formula & system & functional & remark & A_iso(¹³C) [MHz] & ¹³C anisotropic hyperfine parameter b (A∥ = a + 2b) [MHz] \\
\hline
4H-CSi & fluorine-silicon pair (F_i–Si_C), 4H polytype, charge 0, spin 1/2, on the hexagonal site of C, about Cs symmetry, nucleus: C with 4 Si at 1.86 to 1.90 Å, 3.17 Å from the atom with the most spin & r2SCAN on HSE06 geometries & this charge is never the stable one; in a test radical the isotropic part was over 25% off the all-electron value & 25.1 & 6.47 \\